Computed values

vdW-DF-C09 predicts that bismuth iron oxide (BiFeO3) [R3m] (remark: doubtful: it includes the strain energy of another functional's geometry) has a ΔEf of -1.35 eV per atom.